Simulation summary

third transition state in the aqueous cleavage of the Si-N bond of Si(NHSiH3)2(NH2)-NH2 (a cluster model of silicon nitride) by F⁻, 3 further explicit waters, etchant at 1 mol/L, associative path; at this point: Si-N breaks by B3LYP-D4/C-PCM -> Si-N distance (bond to the leaving group) 2.657 Å, magnitude of the imaginary frequency 120 cm-1
the fourth transition state in the aqueous cleavage of the Si-N bond of Si(NH2)2F-NHSiH3 (a cluster model of silicon nitride) by F⁻, 3 further explicit waters, etchant at 1 mol/L, associative path; at this point: H transfer by B3LYP-D4/C-PCM -> Si-N distance (bond to the leaving group) 1.931 Å, magnitude of the imaginary frequency 999 cm-1
transition state of the gas-phase reaction Si(CH3)2(N(CH3)2)2 + cyclo[OSiH2OSiH2OSiH2] → Si(CH3)2(N(CH3)2)(OSiH2OSiH2OSiH2N(CH3)2), singlet path; second reactant: a molecular model of a siloxane ring of three Si; surface modeled: silica by ωB97X-D3(BJ) -> Si-N distance (forming bond) 1.97 Å, Si-N Mayer bond order (forming bond) 0.61
intermediate in the aqueous cleavage of the Si-N bond of Si(NH2)3-NHSiF3 (a cluster model of silicon nitride) by F⁻, 3 further explicit waters, etchant at 1 mol/L, associative path; at this point: adduct by B3LYP-D4/C-PCM -> Si-N distance (bond to the leaving group) 1.888 Å, Si-F distance (new bond) 1.771 Å, angle between the new bond and the bond to the leaving group 180 degrees
third transition state in the aqueous cleavage of the Si-N bond of Si(SiH3)(NH2)2-NHSiH3 (a cluster model of silicon-rich nitride) by water, 3 further explicit waters, in pure water, associative path; at this point: H transfer by B3LYP-D4/C-PCM -> Si-N distance (bond to the leaving group) 2.061 Å, magnitude of the imaginary frequency 792 cm-1
second transition state for Si-N bond cleavage in the silicon nitride cluster model Si(NH2)2F-NHSiH3 by HF in water, no further explicit waters, etchant at 1 mol/L, associative path; at this point: Si-N breaks by B3LYP-D4/C-PCM -> Si-N distance (bond to the leaving group) 2.989 Å, magnitude of the imaginary frequency 71 cm-1
fourth transition state in the aqueous cleavage of the Si-N bond of Si(NH2)3-NH2 (a cluster model of silicon nitride) by water (helped by H2SO4), 3 further explicit waters, etchant at 1 mol/L, its parts already together, associative path; at this point: Si-N breaks by B3LYP-D4/C-PCM -> Si-N distance (bond to the leaving group) 3.012 Å, magnitude of the imaginary frequency 48 cm-1
third intermediate in the aqueous cleavage of the Si-N bond of Si(OSiH3)3-NHSiH3 (a cluster model of silicon oxynitride) by F⁻, 3 further explicit waters, etchant at 1 mol/L, associative path; at this point: adduct by B3LYP-D4/C-PCM -> Si-N distance (bond to the leaving group) 2.024 Å, Si-F distance (new bond) 1.713 Å, angle between the new bond and the bond to the leaving group 85 degrees
fourth transition state in the aqueous cleavage of the Si-N bond of Si(OH)3-NH2 (a cluster model of silicon nitride) by OH⁻, 4 further explicit waters, etchant at 1 mol/L, associative path; at this point: Si-N breaks by B3LYP-D4/C-PCM -> Si-N distance (bond to the leaving group) 2.304 Å, magnitude of the imaginary frequency 136 cm-1
second transition state for Si-N bond cleavage in the silicon nitride cluster model Si(NHSiH3)3-NH2 by H3PO4 in water, 3 further explicit waters, etchant at 1 mol/L, associative path; at this point: H transfer by B3LYP-D4/C-PCM -> Si-N distance (bond to the leaving group) 2.043 Å, magnitude of the imaginary frequency 927 cm-1
silicon nitride cluster model Si(OH)F2-NHSiH3 in the second intermediate state of its Si–N bond-breaking reaction with aqueous HF2⁻, 3 further explicit waters, etchant at 1 mol/L, associative path; at this point: adduct by B3LYP-D4/C-PCM -> Si-N distance (bond to the leaving group) 1.961 Å
the first intermediate in the aqueous cleavage of the Si-N bond of Si(OH)2-NH in the ring Si(OH)2NH(SiH2NH)3 (a cluster model of silicon nitride) by water, 3 further explicit waters, in pure water, associative path; at this point: adduct by B3LYP-D4/C-PCM -> Si-N distance (bond to the leaving group) 1.737 Å
aqueous Si(NHSiH3)(NH2)2-NH2, before any attack on the bond shown by the dash by B3LYP-D4/C-PCM -> Si-N distance (bond to the leaving group) 1.720 Å
second intermediate (IM2) in Si-N bond cleavage by NH3(aq) in silicon nitride modeled as the cluster Si(NH2)2(OH)-NHSiH3, 3 further explicit waters, etchant at 1 mol/L, associative path; at this point: adduct by B3LYP-D4/C-PCM -> Si-N distance (bond to the leaving group) 2.007 Å
sixth transition state in the aqueous cleavage of the Si-N bond of Si(NH2)F2-N(SiH3)2 (a cluster model of silicon nitride) by HF2⁻, 3 further explicit waters, etchant at 1 mol/L, associative path; at this point: Si-N breaks by B3LYP-D4/C-PCM -> Si-N distance (bond to the leaving group) 2.544 Å, magnitude of the imaginary frequency 98 cm-1
first transition state for Si-N bond cleavage by F⁻ in the SiCN cluster model Si(OH)3-NHCH3 in water, 3 further explicit waters, etchant at 1 mol/L, associative path; at this point: Si-F forms by B3LYP-D4/C-PCM -> Si-N distance (bond to the leaving group) 1.738 Å, magnitude of the imaginary frequency 157 cm-1, Si-F distance (forming bond) 2.219 Å, angle between the forming bond and the bond to the leaving group 81 degrees
gas-phase reaction Si(CH3)3(N(CH3)2) + Si(NH2)(OSiH3)3 → Si(CH3)3(NH2) + Si(OSiH3)3(N(CH3)2), second reactant: a molecular model of an amino group on oxide; surface modeled: silicon oxynitride by ωB97X-D3(BJ) -> Si-N distance (new bond in the first product) 1.73 Å, Si-N Mayer bond order (new bond in the first product) 1.15, Hirshfeld charge on the Si in the first product 0.41 e, Si-N distance (new bond in the second product) 1.69 Å, Si-N Mayer bond order (new bond in the second product) 1.21, Hirshfeld charge on the Si at the reaction site in the second product 0.57 e
second intermediate in the aqueous cleavage of the Si-N bond of Si(NH2)2F-NHSiH3 (a cluster model of silicon nitride) by water, 4 further explicit waters, in pure water, associative path; at this point: adduct by B3LYP-D4/C-PCM -> Si-N distance (bond to the leaving group) 1.722 Å, Si-O distance (new bond) 1.882 Å, angle between the new bond and the bond to the leaving group 90 degrees
second transition state in the aqueous cleavage of the Si-N bond of Si(NHSiH3)F2-NHSiH3 (a cluster model of silicon nitride) by HF with H3O⁺, 3 further explicit waters, etchant at 1 mol/L, its parts already together, associative path; at this point: H transfer by B3LYP-D4/C-PCM -> Si-N distance (bond to the leaving group) 1.793 Å, magnitude of the imaginary frequency 832 cm-1
fourth transition state in the aqueous cleavage of the Si-N bond of Si(NH2)2F-NHSiH3 (a cluster model of silicon nitride) by water (helped by HF), 3 further explicit waters, etchant at 1 mol/L, associative path; at this point: Si-O forms by B3LYP-D4/C-PCM -> Si-N distance (bond to the leaving group) 1.718 Å, magnitude of the imaginary frequency 52 cm-1, Si-O distance (forming bond) 3.169 Å, angle between the forming bond and the bond to the leaving group 175 degrees
the first intermediate in the aqueous cleavage of the Si-N bond of Si(NH2)2F-NHSiH3 (a cluster model of silicon nitride) by water, 4 further explicit waters, in pure water, associative path; at this point: adduct by B3LYP-D4/C-PCM -> Si-N distance (bond to the leaving group) 1.733 Å, Si-O distance (new bond) 1.961 Å, angle between the new bond and the bond to the leaving group 88 degrees
fourth transition state in the aqueous cleavage of the Si-N bond of Si(NH2)2F-NHSiH3 (a cluster model of silicon nitride) by H3PO4, 3 further explicit waters, etchant at 1 mol/L, associative path; at this point: 3 H transfers by B3LYP-D4/C-PCM -> Si-N distance (bond to the leaving group) 1.825 Å, magnitude of the imaginary frequency 575 cm-1
transition state of the gas-phase reaction Si(CH3)2(N(CH3)2)2 + SiF(OSiH3)3 → SiF(CH3)2(N(CH3)2) + Si(OSiH3)3(N(CH3)2), singlet path; second reactant: a molecular model of a fluoride; surface modeled: silica by ωB97X-D3(BJ) -> Si-N distance (breaking bond) 2.31 Å, Si-N Mayer bond order (breaking bond) 0.35, Si-F distance (breaking bond) 2.47 Å, Si-F Mayer bond order (breaking bond) 0.09, Si-F distance (forming bond) 1.72 Å, Si-F Mayer bond order (forming bond) 0.77
fourth intermediate in the aqueous cleavage of the Si-N bond of Si(NH2)2(OH)-N(SiH3)2 (a cluster model of silicon nitride) by HF, 3 further explicit waters, etchant at 1 mol/L, associative path; at this point: adduct by B3LYP-D4/C-PCM -> Si-N distance (bond to the leaving group) 1.969 Å, Si-F distance (new bond) 1.704 Å, angle between the new bond and the bond to the leaving group 91 degrees
third TS of aqueous Si–N bond scission by HF in Si(OH)2F-NHSiH3 (a molecular model of silicon nitride), 3 further explicit waters, etchant at 1 mol/L, associative path; at this point: Si-N breaks by B3LYP-D4/C-PCM -> Si-N distance (bond to the leaving group) 2.372 Å, magnitude of the imaginary frequency 150 cm-1
transition state of the gas-phase reaction Si(CH3)3(N(CH3)2) + cyclo[OSiH2OSiH2OSiH2] → Si(CH3)3(OSiH2OSiH2OSiH2N(CH3)2), singlet path; second reactant: a molecular model of a siloxane ring of three Si; surface modeled: silica by ωB97X-D3(BJ) -> Si-N distance (breaking bond) 2.01 Å, Si-N Mayer bond order (breaking bond) 0.64, Si-O distance (breaking bond) 1.99 Å, Si-O Mayer bond order (breaking bond) 0.51, Si-O distance (forming bond) 1.91 Å, Si-O Mayer bond order (forming bond) 0.58
the transition state of the gas-phase reaction Si(CH3)3(N(CH3)2) + Si(CH3)(OSiH3)3 → Si(CH3)4 + Si(OSiH3)3(N(CH3)2), singlet path; second reactant: a molecular model of a methyl; surface modeled: a low-k organosilicate by ωB97X-D3(BJ) -> Si-N distance (breaking bond) 1.95 Å, Si-N Mayer bond order (breaking bond) 0.62, Si-C distance (breaking bond) 2.47 Å, Si-C Mayer bond order (breaking bond) 0.33, Si-C distance (forming bond) 2.18 Å, Si-C Mayer bond order (forming bond) 0.68
fourth transition state in the aqueous cleavage of the Si-N bond of Si(OH)3-NHSiF3 (a cluster model of silicon nitride) by HF with H3O⁺, 3 further explicit waters, etchant at 1 mol/L, its parts already together, associative path; at this point: Si-N breaks and H transfer by B3LYP-D4/C-PCM -> Si-N distance (bond to the leaving group) 2.363 Å, magnitude of the imaginary frequency 175 cm-1
fifth transition state in the aqueous cleavage of the Si-N bond of SiF3-N(SiH3)2 (a cluster model of silicon nitride) by NH2O⁻, 3 further explicit waters, etchant at 1 mol/L, associative path; at this point: H transfer by B3LYP-D4/C-PCM -> Si-N distance (bond to the leaving group) 1.958 Å, magnitude of the imaginary frequency 1072 cm-1
the second intermediate in the aqueous cleavage of the Si-N bond of Si(OH)2F-NHSiH3 (a cluster model of silicon nitride) by OH⁻, 3 further explicit waters, etchant at 1 mol/L, associative path; at this point: adduct by B3LYP-D4/C-PCM -> Si-N distance (bond to the leaving group) 2.038 Å
first transition state in the aqueous cleavage of the Si-N bond of Si(NH2)3-NHSiH3 (a cluster model of silicon nitride) by water (helped by ethylenediamine), 3 further explicit waters, etchant at 1 mol/L, associative path; at this point: Si-O forms by B3LYP-D4/C-PCM -> Si-N distance (bond to the leaving group) 1.738 Å, magnitude of the imaginary frequency 91 cm-1, Si-O distance (forming bond) 2.307 Å, angle between the forming bond and the bond to the leaving group 81 degrees
second transition state in the aqueous cleavage of the Si-N bond of Si(OSi(OH)3)(OH)2-NHSiH3 (a cluster model of nitride with silica on it) by OH⁻, 3 further explicit waters, etchant at 1 mol/L, associative path; at this point: H transfer by B3LYP-D4/C-PCM -> Si-N distance (bond to the leaving group) 1.918 Å, magnitude of the imaginary frequency 1079 cm-1